DFT results

With PBEsol on HSE06 geometries, we obtain for a vacant Ga site in GaAs (charge -2, spin 1/2, about C3v symmetry, nucleus: As with 3 Ga at 2.45 to 2.46 Å, with the most spin) (remark: sensitive to the k-mesh; rough, as it's sensitive to the k-mesh) a ⁷⁵As NQCC of 35.5 MHz.